Calculated properties

Compound & Space group & System & Functional & Remark & Result \\
\hline
O₃SiSr & Pm-3m & -1.5% isotropic strain within the (001) plane & HSE06 & doubtful & hole mass (harmonic mean over directions) 0.871 m_e \\
BaBrCaSb & R-3m & - & LAK & doubtful & hole mass (harmonic mean over directions) 2.299 m_e \\
HfO₆Pb₂Zr & Fm-3m & - & AM05 & doubtful & hole mass (harmonic mean over directions) 1.594 m_e \\
AgAs₂Na₅S₈ & Pm & ε_[010] = -0.75%, uniaxial & PBEsol & - & hole mass (harmonic mean over directions) 1.234 m_e; energy relative to the unstrained cell 0.202 meV/atom; uniaxial stress, positive in tension -0.252 GPa \\
Cl₄H₂Sn₂ & P2₁/c & at 2 GPa & rVV10 & - & hole mass (harmonic mean over directions) 1.284 m_e \\
perovskite KZnF3 & Pm-3m & - & r²SCAN & doubtful & hole mass (harmonic mean over directions) 1.137 m_e \\
BeMgMn₂Te₄ & Cm & +4.5% strain along [010], no Poisson relaxation & r²SCAN & - & hole mass (harmonic mean over directions) 0.903 m_e; largest spin moment on one atom 4.410 μB \\
AgGaS₂ & R-3m & - & r²SCAN+rVV10 & - & hole mass (harmonic mean over directions) 0.566 m_e \\
Ba₂Cu₂La₂S₃Se₃ & Pm & +1.5% isotropic strain within the (001) plane & r²SCAN & doubtful & hole mass (harmonic mean over directions) 1.711 m_e \\
Cd₃Mg₂SSe₄ & R3m & - & PBEsol & - & hole mass (harmonic mean over directions) 0.322 m_e \\
TlC4O2F2 & P-1 & -0.75% uniaxial strain along [010] & r²SCAN & - & hole mass (harmonic mean over directions) 2.767 m_e; energy relative to the unstrained cell 0.114 meV/atom; uniaxial stress, positive in tension -0.167 GPa \\
BaCs₂Sn₂Te₄ & C2/m & - & PBEsol & - & hole mass (harmonic mean over directions) 0.572 m_e \\